First-principles data

1. CrAg3Se4 (P-43m): r²SCAN lattice constant a 6.210 Å
2. TlHBr$_{2}$ (1 0 0) (I4/mcm, tetragonal), 14.7-Å-thick slab: HSE ionization potential 6.6 eV
3. IrCoCu2Al6 (P3m1), neutral Co vacancy, 40-atom cell, from the pure elements: MS0 (remark: doubtful: it includes the strain energy of another functional's geometry) defect formation energy 1.7 eV
4. Co$_{5}$Cu$_{2}$ (R$\bar{3}$m, rhombohedral): BEEF-vdW net moment 1.2 μB per atom